Calculated properties

With r2SCAN meta-GGA, we obtain for the (100) face of CrMnSb$_{2}$O$_{8}$ (Cmmm) (9.6 Å thin film) (remark: not the ground state) a net moment of 0.48 μB per atom.
With r2SCAN meta-GGA, we obtain for As substituting for S in MgCdSTe (I212121) (1 in 8) a substitution energy of 2.57 eV.
Calculations on the (110) face of Heusler HfNi$_{2}$Ga (8.5 Å thin film) with AM05 (remark: doubtful: it includes the strain energy of another functional's geometry) yield a surface energy of 2.06 J/m².
With r2SCAN meta-GGA, we obtain for C substituting for N (site 5 of 5) in Sc3In3Ga2N8 (C2/m) (1 in 24) a lattice constant a of 9.968 Å, a lattice constant b of 4.556 Å, a lattice constant c of 9.035 Å, a mean distance from the doped site to its 6 nearest neighbours of 2.274 Å and a change in volume per atom of 0.522 %.